Calculated properties

| Crystal | Space group | Functional | Mean Bader basin volume (Ta) [Å³] | Mean Bader basin volume (Nb) [Å³] | Mean Bader basin volume (Pt) [Å³] |
|---|---|---|---|---|---|
| Ta2Nb5Pt intermetallic | I4/mmm | r²SCAN | 18.2 | 16.2 | 23.1 |